Computed values

When LuPdAu3 (Cm, #8) is calculated with HISS, the calculated band gap Eg is 0.00 eV.
When Hg2NCl (P6_3/mmc, #194) is calculated with GLLB-SC, the calculated band gap Eg is 2.48 eV.
We ran DFT-HSE06 on the RbSbTe2 (11-20) surface (R3m, #160) (8.9 Å thick layer) and found that its calculated band gap Eg is 1.77 eV.
We ran DFT-HSE06 on a film with its surfaces parallel to the (110) planes of Hf2Au3Cu (roughly 7 Å in thickness, outermost Au sites occupied by Hg) and found that its calculated band gap Eg is 0.00 eV.
We ran DFT-HSE06 on Ni2HfGe2 (I4/mmm) and found that its calculated band gap Eg is 0.00 eV.
When the (11-20) surface of Ti4SnC2Se (P-6m2) (4.8 Å film) is calculated with DFT-HSE06, the calculated band gap Eg is 0.00 eV.
When the (001) surface of Au8AgIn2 (Immm) (11.8 Å film) is calculated with DFT-HSE06, the calculated band gap Eg is 0.00 eV.
We ran DFT-HSE06 on VW7Mo4Pd4 (I4mm, #107) and found that its calculated band gap Eg is 0.00 eV.
When the (10-10) surface of Pd2AuTe6 (P-31m) (12.3 Å film) is calculated with DFT-HSE06, the calculated band gap Eg is 0.00 eV.
When the Ba2SrZn2Ga2 (11-20) surface (R-3m, #166) (6.7 Å thick layer) is calculated with HISS, the calculated band gap Eg is 0.00 eV.
We ran DFT-r2SCAN on PtCu8 (I4/mmm, #139) and found that its calculated band gap Eg is 0.00 eV.
When a film with its surfaces parallel to the (110) planes of CoPt2Cu (roughly 8 Å in thickness, outermost Co sites occupied by Al) is calculated with PBEsol+DMFT, the calculated band gap Eg is 0.00 eV.
We ran HSE12s on RhAg8 (I4/mmm, #139) and found that its calculated band gap Eg is 0.00 eV.
We ran HISS on the In2GaPSb2 (100) surface (I-4m2, #119) (6.6 Å thick layer) and found that its calculated band gap Eg is 0.70 eV.
When YPt2Ge (Pnma, #62) is calculated with HISS, the calculated band gap Eg is 0.00 eV.
When the YMnPdSi2 (100) surface (I-4m2, #119) (4.0 Å thick layer) is calculated with DFT-r2SCAN, the calculated band gap Eg is 0.00 eV.